[PET-OMAD-S (machine-learned potential)] Ag3InGa2O6 (C2/m): bulk modulus K = 137 GPa